Calculated properties

| Formula | Symmetry | Theory | Result |
|---|---|---|---|
| orthorhombic Bi2 O8 Pu1 Sr1 | #65 | DFT-r2SCAN | minimum plutonium–oxygen bond distance d_min 2.01 Å; minimum bismuth–oxygen bond distance d_min 2.17 Å; minimum strontium–oxygen bond distance d_min 2.41 Å |
| skutterudite LaOs4Sb12 | - | DFT-r2SCAN | minimum osmium–antimony bond distance d_min 2.64 Å; minimum lanthanum–antimony bond distance d_min 3.51 Å |
| triclinic B6 Be5 Li8 O18 | #2 | DFT-r2SCAN | minimum boron–oxygen bond distance d_min 1.35 Å; minimum beryllium–oxygen bond distance d_min 1.56 Å; minimum lithium–oxygen bond distance d_min 1.86 Å |
| orthorhombic C3 Ti3 V1 | #63 | DFT-r2SCAN | minimum vanadium–carbon bond distance d_min 1.96 Å; minimum titanium–carbon bond distance d_min 2.08 Å |
| monoclinic Ge1 O8 Ru1 Y2 | #5 | DFT-r2SCAN | minimum germanium–oxygen bond distance d_min 1.75 Å; minimum ruthenium–oxygen bond distance d_min 1.81 Å; minimum yttrium–oxygen bond distance d_min 2.24 Å |
| monoclinic ordered Sn0.2Ge0.8Se | #12 | DFT-r2SCAN | minimum germanium–selenium bond distance d_min 2.70 Å; minimum tin–selenium bond distance d_min 2.94 Å |
| rhombohedral H1 I1 Se1 Zr1 | #160 | r²SCAN+rVV10 | minimum zirconium–hydrogen bond distance d_min 2.13 Å; minimum zirconium–selenium bond distance d_min 2.71 Å; minimum hydrogen–iodine bond distance d_min 2.92 Å |
| YHf3Al8 | R3m | DFT-r2SCAN | d_NN(Al–Al) 2.63 Å; minimum hafnium–aluminum bond distance d_min 3.06 Å; minimum yttrium–aluminum bond distance d_min 3.12 Å |
| monoclinic Ga2 O6 Te1 Zn1 | #15 | DFT-r2SCAN | minimum gallium–oxygen bond distance d_min 1.82 Å; minimum tellurium–oxygen bond distance d_min 1.98 Å; minimum zinc–oxygen bond distance d_min 2.01 Å |
| BaAl2S4 | I422 | r²SCAN+rVV10 | minimum aluminum–sulfur bond distance d_min 2.26 Å; minimum barium–sulfur bond distance d_min 3.27 Å |
| monoclinic Li2 Mn1 Pu1 Se4 | #10 | DFT-r2SCAN | minimum lithium–selenium bond distance d_min 2.73 Å; minimum manganese–selenium bond distance d_min 2.73 Å; minimum plutonium–selenium bond distance d_min 2.79 Å |
| tetragonal Ir1 Rh1 Si2 Y1 | #119 | DFT-r2SCAN | minimum iridium–silicon bond distance d_min 2.39 Å; minimum rhodium–silicon bond distance d_min 2.39 Å; minimum yttrium–silicon bond distance d_min 3.11 Å |
| Cu2Al5 | C2/c | DFT-r2SCAN | minimum copper–aluminum bond distance d_min 2.40 Å |
| EuMg2H6 | P4/mmm | DFT-r2SCAN | minimum magnesium–hydrogen bond distance d_min 1.80 Å; minimum europium–hydrogen bond distance d_min 2.49 Å |
| triclinic C3H14FInN2O6P2 | #2 | r²SCAN+rVV10 | minimum nitrogen–hydrogen bond distance d_min 1.03 Å; minimum hydrogen–carbon bond distance d_min 1.09 Å; minimum hydrogen–phosphorus bond distance d_min 1.40 Å; minimum phosphorus–oxygen bond distance d_min 1.51 Å; minimum hydrogen–fluorine bond distance d_min 1.68 Å; minimum indium–oxygen bond distance d_min 2.09 Å |
| hexagonal C1 Ga1 Ta1 V1 | #186 | DFT-r2SCAN | minimum vanadium–carbon bond distance d_min 2.03 Å; minimum tantalum–carbon bond distance d_min 2.17 Å; minimum vanadium–gallium bond distance d_min 2.69 Å |